Simulation summary

Task: estimate the PBEsol at r2SCAN's lattice result for substitutional S paired with substitutional Se in Si (defect charge 0, point group C3v).
Answer: ⟨d(S–Si)⟩ (defect S, 3 neighbors, 64-site cell, 1 k-point) 2.297 Å